Compound & Symmetry & Method & Result \\
\hline
Br8 Hg2 K2 Ni1 & C2/m, monoclinic & r2SCAN+U+rVV10 & number of 3p electrons per potassium atom in filled states 6.0; VBM-referenced center of mass of the occupied K 3p partial DOS -12.48 eV; number of 5d electrons per mercury atom in filled states 9.9; VBM-referenced center of mass of the occupied Hg 5d partial DOS -6.31 eV; number of 3d electrons per nickel atom in filled states 8.3; VBM-referenced center of mass of the occupied Ni 3d partial DOS -3.77 eV \\
Al3 Fe2 La1 & P6/mmm, hexagonal & r2SCAN meta-GGA & number of 5d electrons per lanthanum atom in filled states 2.4; barycentre of the filled part of the La 5d band referenced to the Fermi energy -2.35 eV; number of 4f electrons per lanthanum atom in filled states 0.2; barycentre of the filled part of the La 4f band referenced to the Fermi energy -1.71 eV; number of 3d electrons per iron atom in filled states 6.7; barycentre of the filled part of the Fe 3d band referenced to the Fermi energy -2.74 eV \\
Ag1 Ba4 Ca1 & P4/mmm, tetragonal & r2SCAN meta-GGA & number of 5p electrons per barium atom in filled states 6.0; barycentre of the filled part of the Ba 5p band referenced to the Fermi energy -14.62 eV; number of 4d electrons per silver atom in filled states 9.9; barycentre of the filled part of the Ag 4d band referenced to the Fermi energy -4.82 eV \\
As1 Cu3 O6 & C2/c, monoclinic & r2SCAN meta-GGA & number of 3d electrons per copper atom in filled states 9.1; VBM-referenced center of mass of the occupied Cu 3d partial DOS -2.70 eV; number of 4s electrons per arsenic atom in filled states 0.6; VBM-referenced center of mass of the occupied As 4s partial DOS -10.23 eV; number of 4p electrons per arsenic atom in filled states 1.1; VBM-referenced center of mass of the occupied As 4p partial DOS -6.51 eV \\
F7 N2 Pu2 & Cmmm, orthorhombic & r2SCAN+rVV10 & number of 6d electrons per plutonium atom in filled states 1.0; VBM-referenced center of mass of the occupied Pu 6d partial DOS -6.15 eV; number of 5f electrons per plutonium atom in filled states 4.9; VBM-referenced center of mass of the occupied Pu 5f partial DOS -1.68 eV; number of 2p electrons per nitrogen atom in filled states 3.0; VBM-referenced center of mass of the occupied N 2p partial DOS -6.54 eV \\
C6H6CoN8O4 & C2/c, monoclinic & r2SCAN+rVV10 & number of 2p electrons per nitrogen atom in filled states 2.7; VBM-referenced center of mass of the occupied N 2p partial DOS -5.32 eV; number of 1s electrons per hydrogen atom in filled states 0.6; VBM-referenced center of mass of the occupied H 1s partial DOS -7.33 eV \\
Ba2 Co1 O6 Sb1 & C2/m, monoclinic & r2SCAN+U & number of 5p electrons per antimony atom in filled states 1.1; VBM-referenced center of mass of the occupied Sb 5p partial DOS -4.52 eV; number of 2p electrons per oxygen atom in filled states 5.2; VBM-referenced center of mass of the occupied O 2p partial DOS -2.23 eV \\
Ce3 Na3 S8 Ti1 & R-3m, rhombohedral & r2SCAN meta-GGA & number of 4f electrons per cerium atom in filled states 1.2; barycentre of the filled part of the Ce 4f band referenced to the Fermi energy -0.38 eV \\
Ag1 Co1 F6 K2 & C2/m, monoclinic & r2SCAN+U & number of 2p electrons per fluorine atom in filled states 5.7; VBM-referenced center of mass of the occupied F 2p partial DOS -3.93 eV \\
La-326 & I4/mmm, tetragonal & r2SCAN+U & number of 2p electrons per oxygen atom in filled states 4.9; VBM-referenced center of mass of the occupied O 2p partial DOS -2.46 eV \\
Au5 Pd6 V1 & Immm, orthorhombic & r2SCAN meta-GGA & number of 3d electrons per vanadium atom in filled states 3.6; barycentre of the filled part of the V 3d band referenced to the Fermi energy -1.80 eV; number of 4d electrons per palladium atom in filled states 9.4; barycentre of the filled part of the Pd 4d band referenced to the Fermi energy -2.38 eV; number of 5d electrons per gold atom in filled states 9.7; barycentre of the filled part of the Au 5d band referenced to the Fermi energy -4.19 eV \\
As1 Mo1 Ni1 O1 & Pmmn, orthorhombic & r2SCAN meta-GGA & number of 4p electrons per arsenic atom in filled states 3.5; barycentre of the filled part of the As 4p band referenced to the Fermi energy -4.86 eV; number of 2p electrons per oxygen atom in filled states 4.7; barycentre of the filled part of the O 2p band referenced to the Fermi energy -5.91 eV \\
Cl1 N1 Pu1 & R-3m, rhombohedral & r2SCAN+rVV10 & number of 6d electrons per plutonium atom in filled states 1.6; VBM-referenced center of mass of the occupied Pu 6d partial DOS -3.39 eV; number of 5f electrons per plutonium atom in filled states 4.9; VBM-referenced center of mass of the occupied Pu 5f partial DOS -1.29 eV; number of 2p electrons per nitrogen atom in filled states 3.7; VBM-referenced center of mass of the occupied N 2p partial DOS -2.63 eV \\
Ru1 Si1 U1 & Pnma, orthorhombic & r2SCAN meta-GGA & number of 6d electrons per uranium atom in filled states 2.9; barycentre of the filled part of the U 6d band referenced to the Fermi energy -2.87 eV; number of 5f electrons per uranium atom in filled states 2.9; barycentre of the filled part of the U 5f band referenced to the Fermi energy -0.80 eV; number of 4d electrons per ruthenium atom in filled states 7.3; barycentre of the filled part of the Ru 4d band referenced to the Fermi energy -2.80 eV \\
Sr1 Y3 & P-6m2, hexagonal & r2SCAN meta-GGA & number of 4d electrons per yttrium atom in filled states 2.0; barycentre of the filled part of the Y 4d band referenced to the Fermi energy -0.86 eV \\
Al1 Mg30 Mn1 O32 & P4/mmm, tetragonal & r2SCAN+U & number of 3d electrons per manganese atom in filled states 5.9 \\